Calculated properties

When a (010) slab of NbW$_2$ (Cmmm, No. 65) (t$_{film}$ = 6.8 Å) is calculated with RPBE, the density of states N(E) averaged over approximately E$_F$ ± 0.2 eV is 0.924 states/eV per atom. When a (11$\bar{2}$0) slab of CdZn$_2$Te$_3$ (P3m1, No. 156) (t$_{film}$ = 6.7 Å) is calculated with HSE06@PBE, the ionization potential (IP) is 5.8 eV. When Ti$_2$SiGeO$_8$ (Immm, No. 71) is calculated with r²SCAN+D3(BJ)-ATM, the ε$_∞$ (isotropic average) is 5.263 and the long-wavelength index of refraction (isotropic average) is 2.294. When a 2D slab of MoReS$_4$ (Pmmn, No. 59) (1 ML) is calculated with PBEsol, the vacuum work function is 4.5 eV. We ran r2SCAN on Al substituting for Fe (next to 6 Fe and 5 Ge) in Fe3Ge2 (P-6m2) (16.7% Al) and found that its density of states N(E) averaged over approximately E$_F$ ± 0.4 eV is 0.560 states/eV per atom, its spin polarization ratio near the Fermi energy is -38.71 %, its total magnetic moment per cell is 9.967 μB and its max. atomic spin moment m$_s$ is 2.728 μB. When a 2D slab of ordered W$_{0.5}$Mo$_{0.5}$Te$_2$ is calculated with PET-OMAD-S (machine-learned potential), the formation energy is -0.1 eV per atom. We ran r2SCAN on W$_{12}$TaMo (P$\bar{1}$, No. 2) and found that its atomic volume is 16 Å³/atom. We ran PBE on TaSbO$_4$F$_2$ (I$\bar{4}$2m, No. 121) (remark: doubtful: it includes the strain energy of another functional's geometry) and found that its excess enthalpy over a mechanical mixture of P42/mmc TaO$_2$F and P42/mmc SbO$_2$F is -50.59 meV atom⁻¹.